Simulation summary

* MgLaSiO4F in C2/c: DFT-HSE06 calculated band gap 7.3 eV
* BiSnZnSb in R3m: r2SCAN+rVV10 calculated band gap 0.0 eV
* Al13MgNaTe20 in P1: DD-RSH-CAM with spin-orbit coupling calculated band gap 2.4 eV
* Pd6Hg2Sb in Cmmm: DFT-r2SCAN calculated band gap 0.0 eV
* Li2BiSbS4 in Pmn21: r2SCAN+D4 calculated band gap 1.9 eV
* Ge2As2S5 in P-3m1: DFT-HSE06 calculated band gap 0.9 eV
* BeHPO4·H2O in P1: r2SCAN+rVV10 calculated band gap 6.1 eV
* Si2H2S3 in Pnma: HSE06+D3 calculated band gap 4.5 eV